{"formula": "Mo3Si", "sg": "No. 223", "case": "He bound to the Mo vacancy, He next to 2 Mo and 4 Si", "xc": "r²SCAN", "d_min(He-Mo) [Å]": 2.29, "d_min(He-Si) [Å]": 2.70, "He offset from the closest perfect-lattice Mo position (a vacancy) [Å]": 0.00}
{"formula": "Mo3Al", "sg": "No. 223", "case": "He(i), another low site, He next to 3 Mo and 1 Al, 1.68 Å from the nearest ideal Al site", "xc": "r²SCAN", "d_min(He-Mo) [Å]": 1.89, "d_min(He-Al) [Å]": 1.94}